DFT results

r²SCAN gives an In atom (with a share of the trapped electrons; neighbours O at 2.12, 2.13, 2.14 and 2.34 Å; nearest metal In at 3.00 Å; 1.79 Å from the defect) at an O vacancy (charge 0; the missing O was bonded to 3 In; nearest metals In at 1.8 Å, In at 2.2 Å, In at 2.3 Å, In at 2.8 Å and Ga at 3.8 Å) in amorphous oxide of In and Ga in the atomic ratio 3:1 (remark: a learned potential made the glass) a gain of s electrons in the atom's sphere (relative to the same atom without the defect) of 0.10.
optB88-vdW//rev-vdW-DF2 predicts that the reaction CH3CCHC* → CH2CCHC* + H* on Co(0001) (remark: not checked against measurements) has a reaction energy (each species adsorbed separately) of 0.03 eV.
r2SCAN-D4/SMD//B3LYP-D4 with no outer waters predicts that the aqueous conversion of [VO2(C3H4O4)(H2O)3]⁺ (distorted octahedral, singlet, ligand bound by 1 carboxyl O, protonated at carboxyl O ×2) to [VO(C3H4O4)(OH)2(H2O)2]⁺ (octahedral, singlet, ligand bound by 1 carboxyl O, protonated at carboxyl O ×2) (balanced by liquid water; ligand, in any protonation state: malonate) (remark: not checked against measurements) has a standard Gibbs energy change at 25 °C of -1.1 kJ/mol.
r2SCAN-D4//PBE0-D3(BJ) predicts that the gas-phase reaction AsH2(hmds) → AsH + SiMe3(NHSiMe3) (hmds: bis(trimethylsilyl)amido) (remark: not checked against measurements) has a reaction enthalpy at 298 K of 115.1 kJ/mol.
rev-vdW-DF2//r2SCAN+rVV10 predicts that the reaction O-AlMe2* + H2O2 → O-AlMe(OMe)* + H2O (oxidant's insertion; following O-H* + AlMe3 → O-AlMe2* + CH4; the grafted Al is bonded to one O and one OH of the surface) on (0001)-oriented α-Al2O3 with a hydroxylated surface, 15.3 bridge-bonded OH per nm² (cell cross-section 1.37 nm² parallel to the surface) (remark: not checked against measurements) has an adsorption energy before reaction (negative if bound) of -0.70 eV, a reaction energy (from the separated reactants to the separated products) of -3.87 eV, a reaction energy (from the separated reactants to the separated products, at the best site found) of -4.05 eV, a reaction energy (from the separated reactants to the adsorbed products, before desorption) of -4.59 eV and a desorption energy of the gaseous product of 0.72 eV.
PBEsol gives hexagonal BaSi2 [P6/mmm] (r2SCAN-relaxed structure) (remark: the lattice has imaginary phonons at 295 K in one or more functionals) a mean Fermi velocity of 6.74 ×10⁵ m/s.
transition-state theory on HSE06-D3(BJ)//r2SCAN+rVV10 gives the reaction As (adatom) + Si (top layer) → As (top layer) + Si (adatom) (an adatom's exchange into the top layer) on Si0.75Ge0.25 (001) 2x1, clean, fully strained to Si, in-plane strain −1.0% (cell cross-section 2.36 nm² parallel to the surface) (remark: not checked against measurements; a bare dimer is flat rather than buckled in some state; one random arrangement of the alloy) a log10 of the rate constant of crossing the barrier in s⁻¹ (400 °C) of 1.3, a log10 of the rate constant of crossing the barrier in s⁻¹ (600 °C) of 4.0, a log10 of the rate constant of crossing the barrier in s⁻¹ (800 °C) of 5.8 and a log10 of the rate constant of crossing the barrier in s⁻¹ (1000 °C) of 6.9.
r2SCAN+rVV10 gives a short-circuited capacitor of tetragonal P4mm PbTiO3(001) with TiN(001) electrodes (17 cation planes thick, ending in TiO2, rock-salt TiN strained to fit the film, abrupt single-domain model, planes counted from the interface that the polarization points away from) (remark: not checked against measurements; the electrode is strained by up to 8.1%) a mean cation Bader charge in cation plane 1 of 2.26 e, a mean cation Bader charge in cation plane 2 of 1.43 e, a mean cation Bader charge in cation plane 3 of 2.29 e, a mean cation Bader charge in cation plane 4 of 1.43 e, a mean cation Bader charge in cation plane 5 of 2.29 e and a mean cation Bader charge in cation plane 6 of 1.43 e.